According to HSE06, Sr4CdSnP2As2 (Pm) has a CBM effective mass of 0.33 m0.